First-principles data

An O atom (neighbours Zn at 1.89 Å (which has 4 O), Zn at 1.95 Å (5 O), In at 2.02 Å (5 O); 3.09 Å from the defect) at an O vacancy (charge +2; the missing O was bonded to 1 In, 1 Ga and 2 Zn; nearest metals In at 2.4 Å, Zn at 2.4 Å, Ga at 2.6 Å, Zn at 3.0 Å and Zn at 3.2 Å) in a-InGaZnO$_4$ model prepared by cooling at 270 K/ps (broadening of 1 eV, energy axis shifted so the ZnO peak matches experiment) was studied in r2SCAN with half a core hole (remark: not checked against measurements; a learned potential made the glass), where its O K-edge XANES peak height (absolute cross section, peak 1 of 3) equals 0.88 Mb, its X-ray absorption cross-section σ at the 2nd of 3 O K-edge peaks equals 0.74 Mb and its photoabsorption cross-section σ at the 3rd of 3 O K-edge peaks equals 0.88 Mb. Within r2SCAN with a full core hole, an O atom (neighbours Ga at 1.95 Å (which has 4 O), In at 2.10 Å (6 O), In at 2.12 Å (6 O); 3.27 Å from the defect) at an O vacancy (charge 0; the missing O was bonded to 1 Ga and 2 Zn; nearest metals Ga at 1.6 Å, Zn at 1.7 Å, Zn at 1.7 Å, Zn at 3.0 Å and Zn at 3.2 Å) in amorphous In-Ga-Zn oxide (In:Ga:Zn = 5:1:3) (1 eV broadening, energy scale calibrated to ZnO's measured peak) (remark: not checked against measurements; a learned potential made the glass) is found to have an O K-edge XANES peak height (absolute cross section, peak 1 of 3) of 0.98 Mb, a X-ray absorption cross-section σ at the 2nd of 3 O K-edge peaks of 0.91 Mb and a photoabsorption cross-section σ at the 3rd of 3 O K-edge peaks of 0.48 Mb. Within r2SCAN with half a core hole, an O atom (neighbours Zn at 1.93 Å (which has 4 O), Zn at 1.99 Å (4 O), In at 2.10 Å (6 O), In at 2.24 Å (6 O)) in amorphous In-Zn oxide (In:Zn = 1:1) (defect-free, quenched sample 4, 1 eV broadening, energy scale calibrated to ZnO's measured peak) (remark: not checked against measurements; a learned potential made the glass) is found to have an O K-edge XANES peak height (absolute cross section, peak 1 of 2) of 1.01 Mb and a X-ray absorption cross-section σ at the 2nd of 2 O K-edge peaks of 0.85 Mb. An O atom (neighbours Ga at 1.82 Å (which has 4 O), Ga at 1.89 Å (5 O), In at 2.09 Å (5 O); 2.66 Å from the defect) at an O vacancy (charge 0; the missing O was bonded to 1 In, 2 Ga and 1 Zn; nearest metals Ga at 1.6 Å, In at 1.7 Å, Ga at 2.5 Å, Zn at 2.6 Å and In at 3.8 Å) in amorphous In-Ga-Zn oxide (In:Ga:Zn = 1:2:1) (1 eV broadening, energy scale calibrated to ZnO's measured peak) was studied in r2SCAN with half a core hole (remark: not checked against measurements; a learned potential made the glass), where its O K-edge XANES peak height (absolute cross section, peak 1 of 3) equals 1.00 Mb, its X-ray absorption cross-section σ at the 2nd of 3 O K-edge peaks equals 0.83 Mb and its photoabsorption cross-section σ at the 3rd of 3 O K-edge peaks equals 1.04 Mb. An O atom (neighbours Ga at 1.76 Å (which has 4 O), Ga at 1.80 Å (4 O)) in amorphous Ga$_2$O$_3$ (quenched, defect-free, sample ID 3, 1 eV broadening applied, energy calibrant: measured ZnO peak) was studied in r2SCAN with half a core hole (remark: not checked against measurements; a learned potential made the glass), where its O K-edge XANES peak height (absolute cross section, peak 1 of 3) equals 1.00 Mb, its X-ray absorption cross-section σ at the 2nd of 3 O K-edge peaks equals 0.96 Mb and its photoabsorption cross-section σ at the 3rd of 3 O K-edge peaks equals 0.48 Mb. Within r2SCAN with a full core hole, an O atom (of a hydroxyl; neighbours In at 2.10 Å (which has 6 O), In at 2.20 Å (6 O), In at 2.27 Å (6 O); H at 1.037 Å; 1.04 Å from the defect) at interstitial H (charge +1; as a hydroxyl; nearest metals In at 2.5 Å, In at 2.6 Å, In at 2.8 Å, In at 2.9 Å and In at 2.9 Å) in amorphous oxide with a metal composition of In:Ga:Zn = 10:1:1 (broadening of 1 eV, energy axis shifted so the ZnO peak matches experiment) (remark: not checked against measurements; a learned potential made the glass; the structure isn't a minimum in HSE06; includes a lasting rearrangement of the glass) is found to have an O K-edge XANES peak height (absolute cross section, peak 1 of 2) of 0.63 Mb and a X-ray absorption cross-section σ at the 2nd of 2 O K-edge peaks of 1.48 Mb. An O atom (neighbours In at 2.09 Å (which has 5 O), In at 2.15 Å (6 O), Ga at 2.16 Å (5 O), In at 2.38 Å (6 O)) in a-InGaO (In:Ga = 3:1) (quenched, defect-free, sample ID 4, 1 eV broadening applied, energy calibrant: measured ZnO peak) was studied in r2SCAN with half a core hole (remark: not checked against measurements; a learned potential made the glass), where its O K-edge XANES peak height (absolute cross section, peak 1 of 2) equals 1.17 Mb and its X-ray absorption cross-section σ at the 2nd of 2 O K-edge peaks equals 0.90 Mb.